formula & symmetry & case & method & remark & result \\
\hline
reaction Co(Me-amd)2* → Co(CH3NC(CH2)NCH3)(Me-amd)* + H* on Si-terminated CoSi2(111) precovered with 2.0 Me-amd per nm² & - & 1.49 nm² cell, Me-amd: N,N'-dimethylacetamidinate & harmonic transition-state theory on optB88-vdW//rev-vdW-DF2 & the same calculation in rev-vdW-DF2 missed its lab check on clean surfaces' barriers; the layer rearranges into a higher form than its reference, and a lower one may exist; may be too fast, as any rise to the separated fragments isn't counted & log10 of the rate constant of the forward reaction in s⁻¹ at 200 °C 6.9; log10 of the rate constant of the forward reaction in s⁻¹ at 300 °C 8.0; log10 of the rate constant of the forward reaction in s⁻¹ at 400 °C 8.7; log10 of the reactive sticking probability at 300 °C, assuming no blocking by the layer 0.0 \\
amorphous gallium-zinc oxide (2:1 Ga:Zn) & - & metal with a share of the trapped electrons at an O vacancy holding one H (charge -1; with two electrons trapped on metals) & LAK on r2SCAN geometries & such values missed their lab check; a learned potential made the glass; some sites may ionize in a larger cell; some sites include a lasting rearrangement of the glass & magnitude of the ⁶⁷Zn quadrupole coupling constant C_Q, averaged over 11 sites where the metal is Zn 25.3 MHz; smallest absolute ⁶⁷Zn NQCC (C_Q) of 11 sites with Zn in that position 13.5 MHz; ⁶⁷Zn NMR quadrupolar coupling magnitude abs(C_Q), highest of 11 Zn sites 45.3 MHz; 1σ scatter of absolute ⁶⁷Zn C_Q values over 11 sites occupied by Zn 10.6 MHz; average absolute value of e²qQ/h (C_Q) for ⁷¹Ga at 40 such sites occupied by gallium 25.9 MHz; lower end of the range of unsigned ⁷¹Ga quadrupole couplings C_Q at 40 such gallium sites 13.1 MHz \\
Ge dangling bond (backed by two Si and one Ge) with added OH near the interface of SiO2 on relaxed Si0.5Ge0.5(001) & - & 0.9 Å into the Si0.5Ge0.5 from interface 1 & HSE & one site in one model; the passivant also bonds to other atoms; its rebonding leaves an atom further out short of a bond & net spin polarization N↑ − N↓ in charge state +2 0.00 μ_B \\
H-covered Ge(001)-2×1 & - & reaction GeH3SiH3(g) + H* → GeH3* + SiH4(g) (exchange with a surface group; the two bonds swap partners) at a surface Sn atom next to Ge, 2.56 nm² cell & r2SCAN+rVV10 & not checked against measurements & binding energy before reaction (negative if bound) -0.35 eV; best-site reaction energy including product desorption, from separated reactants to separated products (best of the sites found) -0.51 eV \\
solid Ba(C11H21N2)2 (C11H21N2 has SMILES CC(=CC(C)=NC(C)C)[N-]C(C)C) & - & molecular crystal, space group C2/c, 2 formula units per primitive cell, hypothetical packing copied from the Sr analogue & r2SCAN-D4//rev-vdW-DF2 & the same calculation in rev-vdW-DF2 missed its lab check on differences between like compounds; melting and decomposition are ignored; this method overstates metal-organics' vapor pressures, on average over tenfold; a very soft mode may overstate the entropy and pressure & common logarithm of the equilibrium vapor pressure in Pa at 25 °C -2.9; common logarithm of the equilibrium vapor pressure in Pa at 125 °C 2.8; common logarithm of the equilibrium vapor pressure in Pa at 175 °C 4.6; common logarithm of the equilibrium vapor pressure in Pa at 225 °C 6.1; temperature at which the vapour pressure of the solid reaches 1 Torr 384 K \\
tetragonal AlInP$_2$ & P-4m2 & W-for-In substitution (WIn) & HSE & - & zero-phonon transition energy for hole capture by the q = 0 defect 1.33 eV; Franck-Condon shift d$_{FC}$ for capture of a hole by a center of charge 0 0.22 eV; mean phonon energy E$_{ph}$ for capture of a hole by the 0 charge state 36 meV; Huang–Rhys factor (lower bound) for hole capture in the 0 charge state 6.2; ΔE$_b$ (classical, nonradiative hole capture, q = 0) 1.37 eV; emission peak energy for radiative hole capture in charge state 0 1.10 eV \\
aqueous cleavage of the Si-O bond of the silicon oxynitride cluster model Si(NH$_2$)$_2$(OH)-OSiH$_3$ by OH⁻ with N(CH$_3$)$_4$⁺ & - & 3 further explicit waters, etchant at 1 mol/L, its parts already together, associative path & r2SCAN-D4/SMD//B3LYP-D4 & this method missed its lab check & free energy of the pre-reaction complex with respect to the isolated reactants at 25 °C -7.2 kJ mol⁻¹; Gibbs energy of activation Δ‡G for TS1 measured from the isolated reactants (formation of the Si-O bond, 25 °C) 43.5 kJ mol⁻¹; G$_{rel}$ of the intermediate (adduct, 25 °C, separated reactants as reference) 9.1 kJ mol⁻¹; G(TS2) − G(separated reactants) for the Si–O bond-breaking step at 25 °C 33.9 kJ mol⁻¹; relative Gibbs energy of the post-reaction complex (25 °C, separated reactants as zero) -14.3 kJ mol⁻¹ \\
orthorhombic CMo$_2$ & Pbcn & O at a vacancy trap on the C sublattice, O next to 6 Mo & r2SCAN+rVV10 on rescaled r2SCAN geometries & not checked against measurements; the lowest interstitial has a host atom off its site, which may take a high barrier to reach; in the undisturbed crystal it would dissolve less, bind to vacancies more strongly and perhaps move faster & interstitial O–vacancy binding energy without zero-point correction (positive = attractive) 1.36 eV; O–vacancy binding energy (relative to interstitial O, positive for attraction, with r2SCAN ZPE correction) 1.41 eV \\
extra Pt atom in organosilicate glass (SiCOH) with CH$_2$ as a quarter of its bridges & - & charge 0, mean over cells' lowest sites & r2SCAN+rVV10 on r2SCAN geometries & not checked against measurements; the glass is a bond-switching model & solution energy with respect to elemental bulk Pt 2.33 eV; incorporation energy relative to an isolated Pt atom -3.78 eV \\
tetragonal Al$_3$Ru$_2$ & I4/mmm & Os2Al3-type structure, in shear on (110) along [1-10], other stresses relaxed & r²SCAN & - & E$_{strain}$ at shear strain γ = 18.6% 149.1 meV per atom; E$_{strain}$ at shear strain γ = 19.2% 158.5 meV per atom; E$_{strain}$ at shear strain γ = 20.1% 170.0 meV per atom; E$_{strain}$ at shear strain γ = 21% 181.1 meV per atom \\
InGaZnO$_4$ in the amorphous phase & - & Zn atom (bonded to 3 O and 1 H; to 4 O without the defect; 1.72 Å from the defect) at interstitial H (charge -1; as H on metal; nearest metals Ga at 1.7 Å, Zn at 1.7 Å, Zn at 2.7 Å, Ga at 3.3 Å and Ga at 3.3 Å) & HSE06 on r2SCAN geometries & such values missed their lab check; a learned potential made the glass; usually not the lowest form at this charge; includes a lasting rearrangement of the glass; the sign means little, as η is near 1 & ⁶⁷Zn NQCC (C_Q) -17.7 MHz \\
AlN & - & Li–Si complex (LiAl–SiAl), charge 0, spin 1/2, about C1 symmetry, nucleus: Li with 4 N at 1.93 to 2.36 Å, part of the defect, 2.36 Å from the atom with the most spin & DD-PBE0 on HSE06 geometries & - & ⁷Li Fermi contact coupling A$_{iso}$ -7.26 MHz; anisotropic ⁷Li hyperfine constant b (A∥ = a + 2b) 2.63 MHz; ⁷Li quadrupole coupling constant (QCC) -0.38 MHz; Voronoi spin population of the atom 0.020 electrons \\
gaseous BI & - & name: boron monoiodide & binary-encounter-Bethe (BEB) theory on Hartree-Fock orbitals with an ωB97M-V threshold & this method missed its lab check & peak electron-impact total ionization cross section (TICS) 7.33 Å² \\
hydroxylated m-HfO$_2$(001) with 7.6 bridging OH/nm² & - & band of the bend of OH bonded to two Hf (the 3rd highest in wavenumber of 3 such; 3 modes per cell) at the reacting site before the step O-H* + MoO2Cl2 → O-MoO2Cl* + HCl, 1.1 nm² cell & rev-vdW-DF2 & such values missed their lab check in r2SCAN+rVV10; less sure, as it couples to atoms that were held & intensity-weighted mean harmonic frequency 645 cm⁻¹ \\
ion-pair production in the gas phase (e + CrF$_5$ → CrF$_4$⁺ + F⁻ + e) & - & - & CCSD(T)//ωB97X-D3(BJ) & not checked against measurements; some of this molecule's thresholds have a large triples correction & thermochemical threshold at 0 K 9.86 eV \\
gaseous BF2I & - & name: difluoroiodoborane & binary-encounter-Bethe (BEB) theory on G0W0 levels//ωB97X-D3(BJ) & not checked against measurements & total electron-impact ionization cross section at 12 eV 0.422 Å²; total electron-impact ionization cross section at 15 eV 1.47 Å²; total electron-impact ionization cross section at 20 eV 3.15 Å²; total electron-impact ionization cross section at 30 eV 5.82 Å²; total electron-impact ionization cross section at 50 eV 7.95 Å²; total electron-impact ionization cross section at 70 eV 8.46 Å² \\
a Ge dangling bond (backed by two Ge and one Si) with added SH near the interface of SiO2 on relaxed Si0.25Ge0.75(001) & - & 0.5 Å into the Si0.25Ge0.75 from interface 2 & HISS & one site in one model; one charge is only metastable; a lower structure may be missing; the passivant also bonds to other atoms; its depth differs with its charge; the same calculation in HSE06 missed its lab check & thermodynamic charge-state transition energy (+2/0) from the valence band top of Si$_{0.25}$Ge$_{0.75}$ -0.54 eV \\
GaAs (F-43m) with Y on 3.12% of the Ga sites (6.9×10²⁰ cm⁻³) & - & periodic array of neutral dopants, at the undoped r2SCAN lattice, no spin-orbit coupling & TASK on r2SCAN geometries & not checked against measurements & host-band free-carrier count per dopant 0.00 \\
HfO$_2$/SiO$_2$ gate stack on Si(110) & - & O atom (bonded to 3 Hf at 2.03 to 2.29 Å; 2.4 Å from the defect's centre; 3.2 Å into the amorphous HfO2 from the SiO2/HfO2 interface nearest the channel's upper face) at an O vacancy (charge 0; 2.9 Å into the amorphous HfO2 from the SiO2/HfO2 interface nearest the channel's upper face) in a stack & PBEsol ΔSCF on HSE06 geometries & atoms' shifts narrowly missed their lab check; one small model of the interface; not converged with the cell's size & O 1s core-level shift (CLS) referenced to the same atom in the defect-free cell -0.10 eV; initial-state contribution to the O 1s core-level shift relative to the same atom without the defect 0.06 eV \\
amorphous phase of In-Ga-Zn-O with 2:3:1 cation stoichiometry & - & Zn atom (bonded to 4 O; to 3 O without the defect; 2.90 Å from the defect) at interstitial H (charge -1; as H on metal; nearest metals In at 1.7 Å, Zn at 2.7 Å, Zn at 2.9 Å, Ga at 3.3 Å and Ga at 3.8 Å) & r²SCAN & not checked against measurements; a learned potential made the glass; usually not the lowest form at this charge; includes a lasting rearrangement of the glass; without the cell's charged background, about 0.2 eV higher per unit of positive charge; with the core hole its sign may differ & initial-state chemical shift of the Zn 1s binding energy from its mean in the defect-free film -0.56 eV; Zn 1s binding energy shift without final-state effects, relative to the same atom in the absence of the defect -0.67 eV \\
O vacancy with added H near the interface of amorphous Al$_2$O$_3$ on SnO(001) & - & 1.1 Å into the amorphous Al2O3 from interface 1 & TASK & one site in one model; a metastable level in HSE06; the same calculation in HSE06 missed its lab check & thermodynamic charge-state transition energy (0/-1) from the valence band top of SnO 0.26 eV \\
4H-CSi & P6$_3$mc & Si–vacancy complex (SiC–VC), 4H polytype, charge -1, C1 symmetry, local vibrational mode: the highest of 2, mainly a stretch of Si-Si, in a phonon gap & PBEsol at r2SCAN's lattice & its lab check passed, but had no case like this & harmonic vibrational wavenumber 639 cm⁻¹ \\
W atom dissolved interstitially in amorphous Si$_3$N$_4$ & - & charge +4, mean over cells' lowest sites & r²SCAN & this method missed its lab check; a learned potential made the glass; the guest binds to a flaw of the glass in some cells & d$_{NN}$ of W 1.96 angstrom \\
amorphous phase of In-Ga-Zn-O with 1:2:1 cation stoichiometry & - & O atom (neighbours In at 2.12 Å (which has 5 O), In at 2.18 Å (5 O), In at 2.19 Å (5 O), In at 2.23 Å (6 O); 2.71 Å from the defect) at an O vacancy (charge +2; the missing O was bonded to 2 In, 1 Ga and 1 Zn; nearest metals In at 2.3 Å, In at 2.5 Å, Ga at 2.5 Å, Zn at 2.5 Å and In at 3.3 Å) & r²SCAN & such values missed their lab check; a learned potential made the glass & ¹⁷O NMR quadrupolar coupling parameter C_Q -1.32 MHz; EFG tensor asymmetry 0.31 \\